Calculated properties

Compound & Space group & System & Theory & Remark & Result \\
\hline
Zn2PtAg & P4/mmm & - & r2SCAN & doubtful & mean Fermi speed 10.08 10⁵ m/s \\
BaAuZn2 & No. 160 & in the BaCuZn2 lattice & HISS & - & calculated energy gap 0.0 eV \\